compound  space group  system  method  remark  result
amorphous Hf2Si2O5N2  -  reaction Hf-N + NH3 → Hf-NH2 + H-N of one molecule with one Hf-N bond, at one 2.38 Å bond picked as typical, with the attacked Hf bonded to 4 O and 2 N, and the leaving N to 2 Si and 2 Hf at angles of 94°, 96° and 141° to the bond  rev-vdW-DF2 on r2SCAN+rVV10 geometries  not checked against measurements; a learned potential made the glass; the search is unsure in glasses with a metal  energy of the molecule beside the bond before it reacts (relative to the free gas and the empty glass) 0.16 eV
alpha-quartz silica  P3₂21  Se_O center, +1 charge state, S = 1/2, symmetry close to C1  hybrid DFT (HSE06)  -  net spin on all the O atoms 0.18 electrons; net spin on all the Se atoms 0.82 electrons; net spin on all the Si atoms 0.00 electrons
silicon  -  Beᵢ center, overall spin moment 1 μB when the defect charge is +1, 0 μB when it is 0, metastable arrangement when it is 0  DD-r2SCAN  such values missed their lab check  emission width at 0 K (electron capture at charge +1) 0.07 eV; emission width at 0 K (hole capture at charge 0) 0.09 eV
germanium  -  Au_Ge center, total magnetization (μB): 1 for q = 0, 0 for q = -1  DFT (r2SCAN)  the spin is unsure; depends on the cell's size  mass-weighted displacement ΔQ between the charge states (0/-1) 1.77 amu^½ Å; largest displacement of an atom between the charge states (0/-1) 0.06 Å
Ta₂AlC  P6₃/mmc  Ru_Ta center  DFT (r2SCAN)  not checked against measurements  solution energy (against bulk Ru and bulk Ta) 1.61 eV
gaseous Ir(hfac)(cod)  -  name: (1,5-cyclooctadiene)(hexafluoroacetylacetonato)iridium  ωB97M-V without VV10//ωB97X-D3(BJ)  -  dipole moment 2.33 D
neutral aqueous hydrolysis of Ge(SiH₃)₂F–SiH₃ (a cluster mimicking SiGe) at the Ge–Si bond  -  pure water, 3 explicit water molecules added, via the associative pathway  LC-ωPBE-D3(BJ)/SMD//B3LYP-D4  this method missed its lab check; no saddle was found, so a constrained structure stands in for it  Gibbs energy of the first transition state relative to the separated reactants (Ge-O forms, 25 °C) 30.2 kJ/mol
amorphous 1:1:2 indium-gallium-zinc oxide  -  Zn atom (bonded to 4 O; 3.64 Å from the defect) at interstitial H (charge -1; as a hydroxyl; nearest metals Zn at 2.3 Å, In at 2.5 Å, In at 2.8 Å, Zn at 2.8 Å and Ga at 3.1 Å)  HSE06 on r2SCAN geometries  such values missed their lab check; a learned potential made the glass; it may ionize in a larger cell; metals trap two of the electrons, and in HSE06 such forms are almost never as stable as charge +1; includes a lasting rearrangement of the glass  quadrupole coupling C_Q of ⁶⁷Zn 13.5 MHz
bare RuAl(110)  -  surface Ru atom (bonded to 6 Al and 4 Ru, and to Ti of the adsorbate; 0.2 Å below the adsorbate-free surface's top heavy atom) beside intact adsorbed TiCl4, coverage 1.00 per nm²  r2SCAN on r2SCAN+rVV10 geometries  partly dissociated, with a bond stretched by over 18%; at best metastable, as a reacted form is lower  Bader charge of Ru (ground state) -1.85 e; Bader charge of Ru (with the core hole, counting its charge) -1.78 e
polar Pca2₁ Hf₀.₅Zr₀.₅O₂ containing Ca on 3.12% of cation sites together with compensating O-site vacancies on 1.56% of O sites  -  biaxially strained (-2%) (001) film, single Zr₁₆Hf₁₅CaO₆₃ SQS, coherent polarization reversal through the tetragonal structure  DFT (PBEsol)  the same calculation in r2SCAN+rVV10 missed its lab check; real films switch at far lower fields  intrinsic coercive field from the path's steepest slope (forward) 10.0 MV/cm; intrinsic coercive field from the path's steepest slope (backward) 8.0 MV/cm
polar orthorhombic (Pca21) Hf0.5Zr0.5O2 with Ce on 6.25% of the cation sites  -  (111) film at +3% biaxial strain, one quasi-random Hf15Zr15Ce2O64 cell, uniform polarization reversal with oxygen crossing the cation planes, through Pbcm  r2SCAN+rVV10  this method missed its lab check; real films switch at far lower fields  intrinsic coercive field from the path's steepest slope (forward) 15.7 MV/cm; intrinsic coercive field from the path's steepest slope (backward) 16.1 MV/cm
Zn(acac) adsorbed on Ni(111)  -  acac: acetylacetonate  RPBE//rev-vdW-DF2  the same calculation in rev-vdW-DF2 missed its lab check  formation energy (against Zn(s), CH4(g), H2O(g) and H2(g)) 5.45 eV
gas-phase dissociative electron attachment e⁻ + AlCl2(dmae) → AlCl2⁻ + dmae  -  dmae: 2-dimethylaminoethoxo  ωB97M-V//ωB97X-D3(BJ)  not checked against measurements  thermochemical threshold energy at 0 K 3.77 eV
CoCp(CO)2 adsorbed on bare rutile SnO2(110)  -  0.78 intact molecules per nm²  ωB97M-V//r2SCAN+rVV10  not checked against measurements; depends on the slab's thickness  adsorption energy (negative if bound) -1.64 eV
gaseous Ga(NCO)2⁻  -  singlet, anion of: bis(isocyanato)gallium  ωB97X-D3(BJ)  -  Hirshfeld charge on the Ga atom 0.12 e; Hirshfeld charge on each isocyanato ligand -0.56 e
a-HfO₂ (6.7 OH/nm²)  -  MoCl5 adsorbed on a full inhibitor layer of butylphosphonic acid (bound by BuPO3H2 + OH* → PC4H10O3* + H2O; 3.3 per nm²), less one molecule per cell,, A = 1.19 nm², P = 10 Pa  transition-state theory on r2SCAN+rVV10  not checked against measurements; one patch of a glass that a learned potential made; with estimated vibrations  log10 of the equilibrium fractional coverage by the intact molecule, ignoring reactions (400 °C) -4.7
wurtzite GaN alloyed with Gd at 16.7% of the cation sites  -  (0001)-oriented film at +2% biaxial strain, single Ga₄₀Gd₈N₄₈ special quasirandom structure  r2SCAN+rVV10  the same calculation in HSE06 missed its lab check; 4f levels left out  calculated band gap (counting any defect levels) 1.99 eV
the aqueous cleavage of the Ge-S bond of Ge(OH)3-SGeH3 (a cluster model of sulfur-passivated germanium) by HCl  -  3 further explicit waters, etchant at 1 mol/L, its parts already together, associative path  ωB97M-V/C-PCM//B3LYP-D4  this method missed its lab check; the change with temperature is unreliable  log10 of the Eyring rate per bond in s⁻¹ (80 °C, 1 mol/L of preassociated etchant) 1.9
amorphous 3:1:1 indium-gallium-zinc oxide  -  In atom (bonded to 5 O; 3.81 Å from the defect) at an O vacancy (charge +2; the missing O was bonded to 2 In, 1 Ga and 1 Zn; nearest metals Zn at 2.1 Å, In at 2.4 Å, Ga at 2.5 Å, In at 2.7 Å and Zn at 3.3 Å)  DFT (r2SCAN)  such values missed their lab check, which had only other elements; a learned potential made the glass; includes a lasting rearrangement of the glass  quadrupole coupling C_Q of ¹¹⁵In 153 MHz; field-gradient asymmetry η 0.62
amorphous InGaZnO₄ quenched at 270 K/ps  -  O atom (bonded to 1 In, 2 Ga and 1 Zn; 3.26 Å from the defect) at interstitial H (charge -1; as a hydroxyl; nearest metals Ga at 2.2 Å, Ga at 2.3 Å, Ga at 2.6 Å, Zn at 2.7 Å and Ga at 2.8 Å)  LAK on r2SCAN geometries  such values missed their lab check; a learned potential made the glass; metals trap two of the electrons, and in HSE06 such forms are almost never as stable as charge +1; includes a lasting rearrangement of the glass  quadrupole coupling C_Q of ¹⁷O -3.75 MHz
wurtzite GaN alloyed with Gd at 8.33% of the cation sites  -  (0001) film, biaxial strain ε = +3%, one Ga₄₄Gd₄N₄₈ quasirandom cell, no domain walls  DFT (r2SCAN)  not checked against measurements  elastic constant C11 272 GPa; elastic constant C12 92 GPa; elastic constant C13 90 GPa; elastic constant C33 290 GPa; elastic constant C44 92 GPa
subsurface interstitial F under the Si-terminated CoSi2(111) surface  -  the most weakly bound atom of an adsorbed layer of 10.1 F atoms/nm² (5 per cell), with the others left on the surface, most stable site 2.58 to 5.16 Å deep  r2SCAN+rVV10 on rescaled rev-vdW-DF2 geometries  the same calculation in rev-vdW-DF2 missed its lab check on pure metals; the thin clean slab is slightly more stable with its upper planes slid  energy relative to F on the surface 3.64 eV
antipolar orthorhombic (Pbca) ZrO2 with In on 6.25% of the cation sites and Nb on 6.25% of the cation sites  -  stress-free, one quasi-random Zr28In2Nb2O64 cell  DFT (PBEsol)  not checked against measurements  shortest edge of the pseudocubic cell 5.016 Å; middle edge of the pseudocubic cell 5.070 Å; longest edge of the pseudocubic cell 5.243 Å
HF-promoted hydrolytic cleavage of the B–F bond in the [B(OH)₂F-F]⁻ anion in water  -  with 3 extra water molecules treated explicitly, 1 mol L⁻¹ etchant, via a dissociative pathway  ωB97M-V/SMD//B3LYP-D4  this method missed its lab check; the change with temperature is unreliable  Gibbs energy barrier at 80 °C (largest rise from the reactants or any minimum reached first) 72.0 kJ/mol; log10 of the Eyring rate per bond in s⁻¹ (80 °C, 1 mol/L of etchant) 2.2
amorphous Ga₂O₃  -  Ga atom (bonded to 4 O; 2.96 Å from the defect) at an O vacancy (charge +2; the missing O was bonded to 2 Ga; nearest metals Ga at 2.4 Å, Ga at 2.7 Å, Ga at 3.0 Å, Ga at 3.3 Å and Ga at 3.5 Å)  LAK on r2SCAN geometries  such values missed their lab check; a learned potential made the glass  quadrupole coupling C_Q of ⁷¹Ga -22.8 MHz
carbon  Fd3̄m  Bi solute atom at an C lattice site, coherent TB on (111),, defect charge 0, associated charge carrier included, high-doping limit  DFT (r2SCAN)  -  magnetic moment of Bi (on the site nearest the fault plane) 0.15 μB; magnetic moment of Bi (far from the fault) 0.14 μB
non-polar Pbcn phase of Hf₀.₅Zr₀.₅O₂ with 6.25% of the cations replaced by In and 6.25% by Ta  -  relaxed lattice parameters and positions (zero stress), one Hf₁₄Zr₁₄In₂Ta₂O₆₄ SQS, no configurational averaging  DFT (r2SCAN)  not checked against measurements  calculated band gap (counting any defect levels) 4.67 eV
CH adsorbed on I-precovered Rh(111) with 4.0 I atoms per nm²  -  simulation cell of 1.01 nm² in the surface plane  optB88-vdW//rev-vdW-DF2  the same calculation in rev-vdW-DF2 missed its lab check on clean surfaces  formation energy (against CH4(g) and H2(g)) 0.94 eV; change in adsorption energy from the clean surface (positive if weaker) 0.29 eV
bcc W(110)/C40 NbSi₂(0001) interface  -  listed bottom to top, common cell with 11:4 surface unit cells, peak strain 2.1%, successive crystals' close-packed directions rotated 11°  DFT (r2SCAN)  an idealized interface  interlayer spacing (between the lower W and the upper NbSi2) 2.30 Å; shortest W-Si distance (between the lower W and the upper NbSi2) 2.48 Å; shortest W-Nb distance (between the lower W and the upper NbSi2) 2.66 Å
Al adatom on the Ca-terminated C15 Al₂Ca(311) surface  -  bulk-terminated, minimum-surface-energy termination  RPBE  not checked against measurements; this ideal face wouldn't be stable in equilibrium  effective formation energy (against the bulk, stoichiometric crystal at 300 °C) 0.07 eV
appearance of Cl⁺ from gaseous SiClI₃ under electron impact (co-products: SiI₃ + 2 e⁻)  -  -  CCSD(T)//ωB97X-D3(BJ)  not checked against measurements  thermochemical threshold energy at 0 K 17.16 eV
anosovite-type tantalum(V) nitride  -  Hᵢ center, best-case growth conditions for incorporation, μ_H = -0.71 eV with the elemental standard state as zero  r2SCAN with HSE06 band edges + a hydrogenic model with r2SCAN's band mass  a lower state may be missing; not checked against measurements  formation energy with Fermi level at valence band top (charge 0) 1.43 eV